| Formula | Space group | System | Theory | Remark | Result |
|---|---|---|---|---|---|
| Ir₅Pd | P3̄m1 | - | WC | - | electronic density of states near the Fermi level (within about 0.2 eV) 1.037 states/eV per atom |
| PRhTi | Pnma | - | HSE06 hybrid DFT | - | electronic density of states near the Fermi level (within about 0.4 eV) 0.201 states/eV per atom |
| IrO₆Sr₃ | Fm3̄m | - | PBEsol+SOC | - | net spin moment 0.01 μB per atom |
| Ga4NP3 | P3m1 | +1% uniaxial strain along [1-100] | DFT (PBEsol) | - | strain-induced change in total energy 0.616 meV/atom; uniaxial stress σ (positive in tension) 1.201 GPa |
| LiRbSe | P4/nmm | uniaxial strain ε = +1.2% along [100] | DFT (PBEsol) | - | strain-induced change in total energy 0.415 meV/atom; uniaxial stress σ (positive in tension) 0.466 GPa |
| N₄UW | P4/mmm | - | DFT (PBEsol) | doubtful: the cell is unstable against strain in DFT | elastic constant C11 441.6 GPa; elastic constant C12 317.8 GPa; elastic constant C13 159.2 GPa; elastic constant C33 559.0 GPa; elastic constant C44 -153.2 GPa |
| Ta5VCr2 | I4/mmm | +4.5% biaxial strain in the (110) plane | HSE06 hybrid DFT | - | computed bandgap energy 0.00 eV |
| In₃Sb₆Sc₂Y | P3m1 | - | DFT-LDA | - | V/N 26.4 Å³ per atom |
| Fe3PtPd4 | Pmmm | on the lattice of Fe3PtNi4 | DFT (PBEsol) | - | net spin moment 1.23 μB per atom |
| CSbZr₆ | R3̄ | - | r2SCAN+SOC | - | E_form -0.49 eV atom⁻¹ |
| Cl₆In₂Zr | P3̄1m | P = 3 GPa | r2SCAN meta-GGA | - | computed bandgap energy 1.74 eV |
| C₄N₅S₃ | P1̄ | uniaxial strain ε = +1% along [010] | r2SCAN+D4 | - | electronic density of states near the Fermi level (within about 0.4 eV) 0.182 states/eV per atom; strain-induced change in total energy 0.092 meV/atom; uniaxial stress σ (positive in tension) 0.228 GPa |